Simulation summary

Task: estimate the r2SCAN meta-GGA result for YRh2Zn (space group Fm-3m).
Answer: mean Bader basin volume (Y) 12.9 Å³, mean Bader basin volume (Rh) 19.8 Å³ and mean Bader basin volume (Zn) 13.3 Å³